Simulation summary

dehydrated a-SiO₂ (1.4 free OH nm⁻², strained and exposed Si), reaction O-H* + Hf(NMe2)4 → O-Hf(NMe2)3* + HNMe2 (Hf(NMe2)4 = tetrakis(dimethylamido)hafnium) at a full inhibitor layer of butanethiol (bound by BuSH → C4H9S* + H*; 0.7 per nm²), in-plane cell area 1.45 nm², pressure of the gas 10 Pa / transition-state theory on ωB97M-V//r2SCAN+rVV10 (remark: not checked against measurements; from a constrained structure, not a true saddle; one patch of a glass that a learned potential made; the slab has a lower form; with estimated vibrations) / activation energy of the reaction from the adsorbed state, from the local Arrhenius slope at 250 °C 1.23 eV / log k (base 10, k in s⁻¹) for the surface reaction from the adsorbed state at 250 °C 1.2 / log10(k_−1/s⁻¹) for the reverse step at 250 °C 0.2 / decadic logarithm of the reaction probability per incident molecule at 250 °C -2.8